DFT results

MgInAlS<sub>4</sub> in No. 62 by HSE06 hybrid DFT → calculated E<sub>gap</sub> 3.1 eV
Li<sub>3</sub>Mg<sub>2</sub>Be<sub>2</sub>Al<sub>3</sub>S<sub>10</sub> in No. 4 by r2SCAN meta-GGA → calculated E<sub>gap</sub> 4.6 eV
NH<sub>4</sub>Cu<sub>3</sub>W<sub>2</sub>S<sub>8</sub> in No. 160 by HSE06+D3 → calculated E<sub>gap</sub> 2.4 eV
CsRbSn<sub>2</sub>I<sub>4</sub>Br<sub>2</sub> in No. 4 by r2SCAN+rVV10 → calculated E<sub>gap</sub> 1.1 eV